Computed values

DFT-r2SCAN gives Ta₁₅Ru (Pm3̄m) an imaginary part of the interband dielectric function at 0.5 eV of 74, an imaginary part of the interband dielectric function at 0.75 eV of 27, an imaginary part of the interband dielectric function at 1 eV of 15, an imaginary part of the interband dielectric function at 1.25 eV of 13, an imaginary part of the interband dielectric function at 1.5 eV of 14 and an imaginary part of the interband dielectric function at 2 eV of 14. DFT-r2SCAN gives LaMgPdAg (R3m) an imaginary part of the interband dielectric function at 0.5 eV of 46, an imaginary part of the interband dielectric function at 0.75 eV of 29, an imaginary part of the interband dielectric function at 1 eV of 24, an imaginary part of the interband dielectric function at 1.25 eV of 22, an imaginary part of the interband dielectric function at 1.5 eV of 17 and an imaginary part of the interband dielectric function at 2 eV of 9.9.